{"formula": "triclinic VReO6", "sg": "No. 1", "xc": "DFT-r2SCAN", "mass per unit volume [g/cm^3]": 5.31, "cohesive energy per atom [eV atom⁻¹]": 5.64}
{"formula": "monoclinic ordered Sn0.5Ge0.5F2", "sg": "No. 13", "xc": "optB86b-vdW", "formation energy per atom [eV atom⁻¹]": -2.26}
{"formula": "tetragonal ordered Na0.5Li0.5TaO3", "sg": "No. 137", "xc": "DFT-r2SCAN", "volume per atom [Å3/atom]": 11.0}
{"formula": "Th5Bi3Sb", "sg": "P63/mcm", "xc": "r2SCAN+rVV10", "net magnetization [μ_B/atom]": 0.00}
{"formula": "rhombohedral AgSbS2 (silver antimony sulfide)", "sg": "No. 166", "xc": "r2SCAN+rVV10", "formation energy per atom [eV atom⁻¹]": -0.21, "measured": "AgSbS2 (phase not stated): formation enthalpy -103 kJ/mol (298 K, EMF)"}
{"formula": "tetragonal Hf5Te4", "sg": "No. 87", "xc": "DFT-r2SCAN", "hyperbolic bandwidth [eV]": 0.00, "C*": 8, "CIE 1976 lightness (L*)": 72, "a*": 1, "b*": 8, "minimum plasma frequency over polarization directions [eV]": 2.69}
{"formula": "CaAl", "sg": "Pm-3m", "xc": "r2SCAN, for the best-conducting or the mean polarisation", "lowest plasmon energy (best-conducting or mean polarization) [eV]": 11.87}
{"formula": "orthorhombic ZnBeGe2N4", "sg": "No. 31", "xc": "r2SCAN+rVV10", "volume per atom [Å3/atom]": 10.1}
{"formula": "hexagonal Ba6Pd2Si", "sg": "No. 189", "xc": "DFT-PBEsol", "formation energy per atom [eV atom⁻¹]": -0.31}
{"formula": "KAlTe2", "sg": "I4/mcm", "xc": "r2SCAN+rVV10", "formation energy per atom [eV atom⁻¹]": -0.95}
{"formula": "rhombohedral ScZrMoAl3", "sg": "No. 166", "xc": "DFT-PBEsol", "net magnetization [μ_B/atom]": 0.00}
{"formula": "hexagonal TmRu3B2", "sg": "No. 191", "xc": "r2SCAN, Reuss's bound at 300 K", "Reuss bulk modulus K_R at 300 K (r2SCAN) [GPa]": 230.8}